Simulation summary

Calculations on Al2V2Zr in P4/mbm, tetragonal with PBEsol (remark: without LO-TO splitting) yield a maximum zone-center phonon frequency (no LO-TO splitting) of 461 cm⁻¹.
With PBEsol, we obtain for cubic BAs (+2% uniaxial deformation along [001]) a total energy per atom referenced to zero strain of 4.142 meV atom⁻¹ and a uniaxial stress (tension positive) of 4.961 GPa.
With EAM (force field), we obtain for Ni4Ag in R-3m (on the lattice of Pd4Ag) (remark: without LO-TO splitting) a maximum zone-center phonon frequency (no LO-TO splitting) of 208 cm⁻¹.
With SevenNet-l3i5 (machine-learned potential), we obtain for HgPdTl2Cl6 in C2/m, monoclinic a ΔHf of -0.79 eV/atom.